Q: What does r2SCAN give for Cu3Zr4N4S4 (R-3m)?
A: The crystallographic density D_x is 5.51 g/cm3, the E_hull (compound itself excluded from the hull) is 56 meV/atom, the crystal binding energy relative to isolated atoms is 5.72 eV per atom and the density of states at the Fermi level is 0.37 per eV per atom.

Task: estimate the r2SCAN result for In5Ti12C8 (P-6m2).
Answer: crystallographic density D_x 5.97 g/cm3, E_hull (compound itself excluded from the hull) 7 meV/atom, crystal binding energy relative to isolated atoms 6.01 eV per atom and density of states at the Fermi level 0.31 per eV per atom

Q: What does r2SCAN give for BeNiCoB (F-43m)?
A: The crystallographic density D_x is 7.12 g/cm3, the E_hull (compound itself excluded from the hull) is 131 meV/atom, the crystal binding energy relative to isolated atoms is 5.09 eV per atom and the density of states at the Fermi level is 0.25 per eV per atom.

Q: What does r2SCAN give for MoBiTlO5 (P-1)?
A: The crystallographic density D_x is 6.59 g/cm3, the E_hull (compound itself excluded from the hull) is 38 meV/atom and the crystal binding energy relative to isolated atoms is 4.70 eV per atom.